DFT results

transition-state theory on HSE06-D3(BJ)//r2SCAN+rVV10 gives the reaction O-Zr(NMe2)3* + NH2 → O-Zr(NMe2)2(NMeCH2)* + NH3 (hydrogen abstraction by a radical; following O-H* + Zr(NMe2)4 → O-Zr(NMe2)3* + HNMe2; the grafted Zr is bonded to one O and one OH of the surface) on silanol-terminated SiO2(101) in the α-cristobalite structure, αOH = 4.9 OH/nm² (single silanols only) (1.63 nm² supercell) (remark: not checked against measurements; a lower path may exist; depends on whether the radical takes a hydrogen bond; the starting surface has a lower form) a log10 of the rate in s⁻¹ per unoccupied site for gas-phase reactant at 1 Torr crossing the barrier at 100 °C of 3.8, a log10 of the rate in s⁻¹ per unoccupied site for gas-phase reactant at 1 Torr crossing the barrier at 200 °C of 3.8, a log10 of the rate in s⁻¹ per unoccupied site for gas-phase reactant at 1 Torr crossing the barrier at 300 °C of 3.8 and a log10 of the rate in s⁻¹ per unoccupied site for gas-phase reactant at 1 Torr crossing the barrier at 400 °C of 3.8.